the Al₂MoTi₃(10-10) surface (space group P-3m1, trigonal) (film 3.9 angstroms in thickness) was studied in LDA, where its DOS within ~0.2 eV of EF equals 1.329 states/eV per atom.
the TiZnBaSe₄(101) surface (space group P4/nbm, tetragonal) (film 9.6 angstroms in thickness) was studied in r²SCAN, where its surface energy per unit area equals 0.46 J/m2.
Al₃GaPd₄ (space group R3, rhombohedral) was studied in r2SCAN+SOC, where its DOS within ~0.4 eV of EF equals 0.260 states/eV per atom.
Within r²SCAN, the neutral Pd_Se defect in 1T-PdSe₂ (space group P-3m1, trigonal) (27-atom supercell) is found to have a DOS within ~0.4 eV of EF of 0.377 states/eV per atom.
Within HSE12, the (001) surface of SnGeO4 (space group C2/m) (7.4 Å film) is found to have an electron affinity (EA) of 5.09 eV.
Within HSE06, a neutral P vacancy in BaScP2O8 (space group P-3m1) (36-atom cell, from the pure elements) (remark: doubtful: it includes the strain energy of another functional's geometry) is found to have a defect formation energy of 13.67 eV.
Within HSE06, the InMgBr₃(010) surface (space group Pnma, orthorhombic) (film 3.9 angstroms in thickness) is found to have an average nearest-neighbor distance of 2.609 Å, a slab thickness between the outermost nuclei of 3.141 Å and a closest atom–atom distance of 2.477 Å.
The (100) surface of NbNiSi2 (space group P4/nmm) (8.9 Å film) was studied in HISS, where its DOS within ~0.2 eV of EF equals 0.247 states/eV per atom, its spin polarization near EF equals -20.72 % and its maximum atom-resolved spin moment equals 0.747 μB.
Within WC, the neutral V_Cr defect in HCrO₂ (space group Cc, monoclinic) (32-atom supercell) (remark: doubtful: the moment doesn't fit the electron count, so bands are partly filled on this k-mesh) is found to have a total spin moment per cell of 1.674 μB and a maximum atom-resolved spin moment of 2.564 μB.
the Cu₂TlCsCl₄(100) surface (space group I222, orthorhombic) (film 14.7 angstroms in thickness) was studied in LDA, where its electron affinity (EA) equals 3.18 eV.
the MoNbHf₂C₄(11-20) surface (space group R3m, rhombohedral) (film 6.4 angstroms in thickness) was studied in r²SCAN, where its DOS within ~0.2 eV of EF equals 0.407 states/eV per atom.
Within rev-vdW-DF2, the TaLaN₂O(110) surface (space group Pmc2₁, orthorhombic) (film 9.9 angstroms in thickness) is found to have an E_vac − E_VBM of 5.77 eV.